Calculated properties

[HSE06 on r²SCAN geometries] low-density a-InGaZnO₄ model with ρ = 5.53 g·cm⁻³, Ga atom (bonded to 4 O; 3.37 Å from the defect) at interstitial H (charge -1; as a hydroxyl; nearest metals Ga at 2.4 Å, Zn at 2.5 Å, In at 3.1 Å, Ga at 3.4 Å and Zn at 3.6 Å) (remark: such values missed their lab check; a learned potential made the glass; metals trap two of the electrons, and in HSE06 such forms are almost never as stable as charge +1; includes a lasting rearrangement of the glass): ⁷¹Ga quadrupolar coupling constant C_Q = 16.3 MHz
[LAK on r²SCAN geometries] amorphous In-Ga oxide (In:Ga = 1:5), Ga atom (bonded to 5 O at 1.86 to 2.09 Å), defect-free, quenched sample 1 (remark: such values missed their lab check; a learned potential made the glass): ⁷¹Ga quadrupolar coupling constant C_Q = 19.4 MHz
[r2SCAN] amorphous In-Ga-Zn oxide (In:Ga:Zn = 2:2:1), Ga atom (bonded to 5 O at 1.87 to 1.96 Å), defect-free, quenched sample 1 (remark: such values missed their lab check; a learned potential made the glass): ⁷¹Ga quadrupolar coupling constant C_Q = 19.9 MHz, quadrupolar asymmetry = 0.53
[r2SCAN] amorphous In-Ga oxide (In:Ga = 2:1), Ga atom (bonded to 4 O; to 5 O without the defect; 2.07 Å from the defect) at an O vacancy (charge +2; the missing O was bonded to 3 In and 1 Ga; nearest metals Ga at 2.1 Å, In at 2.4 Å, In at 2.6 Å, Ga at 3.2 Å and In at 3.3 Å) (remark: such values missed their lab check; a learned potential made the glass): ⁷¹Ga quadrupolar coupling constant C_Q = -12.5 MHz, quadrupolar asymmetry = 0.34
[HSE06 on r²SCAN geometries] amorphous Ga2O3, Ga atom (bonded to 4 O; 3.51 Å from the defect) at interstitial H (charge +1; as a hydroxyl; nearest metals Ga at 2.4 Å, Ga at 2.5 Å, Ga at 2.8 Å, Ga at 3.3 Å and Ga at 3.3 Å) (remark: such values missed their lab check; a learned potential made the glass; includes a lasting rearrangement of the glass): ⁷¹Ga quadrupolar coupling constant C_Q = -19.5 MHz
[r2SCAN] non-crystalline In–Ga–Zn oxide with [In]:[Ga]:[Zn] = 1:2:1, Ga atom (bonded to 4 O; 3.66 Å from the defect) at interstitial H (charge -1; as a hydroxyl; nearest metals Zn at 2.5 Å, Zn at 2.5 Å, Zn at 2.5 Å, Ga at 3.2 Å and Ga at 3.2 Å) (remark: such values missed their lab check; a learned potential made the glass; metals trap two of the electrons, and in HSE06 such forms are almost never as stable as charge +1; includes a lasting rearrangement of the glass): ⁷¹Ga quadrupolar coupling constant C_Q = 13.2 MHz, quadrupolar asymmetry = 0.84
[LAK on r²SCAN geometries] non-crystalline In–Ga–Zn oxide with [In]:[Ga]:[Zn] = 5:1:6, Ga atom (bonded to 4 O; 3.42 Å from the defect) at interstitial H (charge -1; as H on metal; nearest metals Zn at 1.7 Å, Zn at 1.8 Å, Zn at 2.7 Å, Zn at 3.1 Å and Zn at 3.2 Å) (remark: such values missed their lab check; a learned potential made the glass; usually not the lowest form at this charge): ⁷¹Ga quadrupolar coupling constant C_Q = -10.3 MHz
[r2SCAN] non-crystalline In–Ga–Zn oxide with [In]:[Ga]:[Zn] = 5:1:3, Ga atom (bonded to 4 O; 3.93 Å from the defect) at interstitial H (charge -1; as a hydroxyl; nearest metals Zn at 2.3 Å, Zn at 2.6 Å, Zn at 2.6 Å, In at 2.7 Å and Ga at 3.0 Å) (remark: such values missed their lab check; a learned potential made the glass; it may ionize in a larger cell; metals trap two of the electrons, and in HSE06 such forms are almost never as stable as charge +1): ⁷¹Ga quadrupolar coupling constant C_Q = 18.5 MHz, quadrupolar asymmetry = 0.69
[r2SCAN] non-crystalline In–Ga–Zn oxide with [In]:[Ga]:[Zn] = 2:1:1, Ga atom (bonded to 5 O; 2.43 Å from the defect) at an O vacancy holding one H (charge +1; as H on metal; the missing O was bonded to 2 Ga and 1 Zn; nearest metals Ga at 1.9 Å, Zn at 1.9 Å, Ga at 2.4 Å, Ga at 2.4 Å and Ga at 3.4 Å) (remark: such values missed their lab check; a learned potential made the glass; the sign means little, as η is near 1): ⁷¹Ga quadrupolar coupling constant C_Q = -9.9 MHz, quadrupolar asymmetry = 0.95
[LAK on r²SCAN geometries] non-crystalline In–Ga–Zn oxide with [In]:[Ga]:[Zn] = 3:2:1, Ga atom (neighbours O at 1.85, 1.89, 1.91 and 2.03 Å; H at 1.67 Å; nearest metal Ga at 2.79 Å; 1.67 Å from the defect) at an O vacancy holding one H (charge -1; as H on metal; the missing O was bonded to 2 In and 2 Ga; nearest metals Ga at 2.0 Å, In at 2.1 Å, In at 2.2 Å, Ga at 2.2 Å and In at 3.5 Å) (remark: such values missed their lab check; a learned potential made the glass; metals trap two of the electrons, and in HSE06 such forms are almost never as stable as charge +1): ⁷¹Ga quadrupolar coupling constant C_Q = 10.1 MHz, quadrupolar asymmetry = 0.71
[r2SCAN] amorphous oxide of Ga and Zn in the atomic ratio 5:1, Ga atom (bonded to 4 O at 1.82 to 1.88 Å) (the higher in coupling of 2 such), defect-free, quenched sample 1 (remark: such values missed their lab check; a learned potential made the glass): ⁷¹Ga quadrupolar coupling constant C_Q = 16.5 MHz, quadrupolar asymmetry = 0.06
[r²SCAN with semicore states] amorphous oxide of In and Ga in the atomic ratio 1:2, Ga atom (bonded to 5 O at 1.80 to 2.17 Å), defect-free, quenched sample 1 (remark: such values missed their lab check; a learned potential made the glass): ⁷¹Ga quadrupolar coupling constant C_Q = -30.1 MHz
[r2SCAN] amorphous Ga-Zn oxide (Ga:Zn = 2:1), Ga atom (bonded to 4 O at 1.80 to 1.93 Å), defect-free, quenched sample 1 (remark: such values missed their lab check; a learned potential made the glass): ⁷¹Ga quadrupolar coupling constant C_Q = 17.2 MHz, quadrupolar asymmetry = 0.45
[LAK on r²SCAN geometries] amorphous oxide of In and Ga in the atomic ratio 1:1, Ga atom (bonded to 4 O at 1.80 to 1.91 Å) (the lower in coupling of 2 such), defect-free, quenched sample 1 (remark: such values missed their lab check; a learned potential made the glass): ⁷¹Ga quadrupolar coupling constant C_Q = -19.3 MHz
[HSE06 on r²SCAN geometries] amorphous In-Ga-Zn oxide (In:Ga:Zn = 1:3:2), Ga atom (bonded to 4 O; 2.69 Å from the defect) at interstitial H (charge -1; as H on metal; nearest metals Zn at 1.8 Å, In at 1.9 Å, Ga at 2.7 Å, In at 3.2 Å and Ga at 3.2 Å) (remark: such values missed their lab check; a learned potential made the glass; usually not the lowest form at this charge; the sign means little, as η is near 1): ⁷¹Ga quadrupolar coupling constant C_Q = -14.3 MHz